Simulation summary

ScRh2NiB (scandium rhodium nickel boride) (P4/mmm) | PBEsol | density of states within about 0.2 eV of the Fermi level 0.055 states/eV per atom
Ti4ZrSiN2 (P-6m2) | WC | density of states within about 0.2 eV of the Fermi level 0.703 states/eV per atom
C15 HfCo2 (Fd-3m) | LDA | density of states within about 0.2 eV of the Fermi level 1.290 states/eV per atom | largest spin moment on one atom 0.000 μB
intermetallic Nb4Mn3Fe (Pmmm), -0.8% biaxial strain in the (010) plane | PBEsol | density of states within about 0.2 eV of the Fermi level 0.636 states/eV per atom | spin polarisation near the Fermi level 42.82 % | largest spin moment on one atom 0.812 μB | energy relative to the unstrained cell 2.012 meV/atom | mean in-plane stress, positive in tension -2.757 GPa
LiFePb2O6 (lithium iron lead oxide) (I4/m) | LDA+U | density of states within about 0.2 eV of the Fermi level 0.331 states/eV per atom | spin polarisation near the Fermi level 2.18 % | largest spin moment on one atom 2.488 μB
intermetallic TiNi6Pb (P4/mmm), on the lattice of TiNi6Ge | PBEsol | density of states within about 0.2 eV of the Fermi level 0.359 states/eV per atom | shear modulus (Hill average) 118.2 GPa | Young's modulus (Hill average) 312.5 GPa | elastic constant C11 405.2 GPa | elastic constant C12 240.0 GPa | elastic constant C13 239.2 GPa
C15 LaIr2 | PBEsol | density of states within about 0.2 eV of the Fermi level 0.573 states/eV per atom | shear modulus (Hill average) 73.23 GPa | Young's modulus (Hill average) 195.2 GPa | elastic constant C11 270.0 GPa | elastic constant C12 157.2 GPa | elastic constant C44 87.24 GPa
SnSe (tin selenide) (P-6m2) | MS1 | density of states within about 0.2 eV of the Fermi level 0.291 states/eV per atom | mean Fermi velocity 6.474 10⁵ m/s